Simulation summary

* CdSeTe₇Zn₇ [Pm], neutral vacant Te site (Vac_Te) (site 3 of 7), 32-atom supercell, elemental reference states: r2SCAN meta-GGA formation energy 3.38 eV
* PdBr2 [P42/mnm], Se substituting for Br, 12.5% Se: rev-vdW-DF2 lattice constant c 3.839 Å, mean distance from the doped site to its 3 nearest neighbours 2.488 Å, change in volume per atom -1.834 %
* Cr₅Mo₄ [I4/mmm], neutral vacant Cr site (Vac_Cr) (8-fold site), 27-atom host supercell: r2SCAN meta-GGA mean outward shift of the defect site's first shell of neighbours 0.040 Å, largest shift of a host atom 0.043 Å
* Al₄TaTi₃ [C2/m], neutral Ti-on-Al antisite defect (Ti_Al) (site 2 of 2), 32-atom host supercell: r2SCAN meta-GGA density of states within about 0.4 eV of the Fermi level 0.742 states/eV per atom
* Al₃As₃InP [Pmm2]: HSE06 hybrid DFT calculated widest gap near the Fermi level 1.885 eV, calculated gap between filled and empty levels 1.885 eV
* (111) vacancy-ordered double perovskite cesium tellurium chloride surface, 18.1-Å-thick slab: SCAN ionization energy 6.28 eV
* IrNiY₂ [P2₁/m]: HSE06 hybrid DFT (remark: doubtful: it includes the strain energy of another functional's geometry) formation energy -0.70 eV/atom
* (100) Ag₂I₄Te surface [I4/m], 12.0-Å-thick slab: DFT-LDA ionization energy 6.01 eV
* potassium hexafluoroarsenate [R3̄m]: r2SCAN+D3(BJ)-ATM calculated smallest direct gap 6.368 eV
* (0001) Pd₂SnTi₂ surface [R3̄m], 14.2-Å-thick slab: HSE06 hybrid DFT net magnetic moment 0.27 μB/atom
* Fe2Co2Ge [R-3m]: MACE-MPA-0 (machine-learned potential) lowest optical phonon at the zone centre (negative if imaginary) 173.2 cm⁻¹
* (100) AgW₇ surface [Cmmm], 7.9-Å-thick slab: r2SCAN meta-GGA mean distance to the nearest neighbour 2.588 Å, distance between the film's outermost nuclei 6.590 Å, shortest distance between two atoms 2.481 Å
* AlGa₂InO₆ [R3̄]: r2SCAN+rVV10 calculated widest gap near the Fermi level 3.300 eV, calculated gap between filled and empty levels 3.300 eV
* AuCu2In4 [C2/m], (100) surface, 10.7 Å film: DFT (PBEsol) surface energy 1.00 J/m2
* Al₇AsP₆ [R3m], neutral vacant Al site (Vac_Al) (site 7 of 7), 56-atom supercell, elemental reference states: PBEsol+D3(BJ) (remark: doubtful: it includes the strain energy of another functional's geometry) formation energy 5.02 eV
* BiIr₂SbSe₂ [P2₁]: PET-MAD-S 1.6 (machine-learned potential) bulk modulus 121 GPa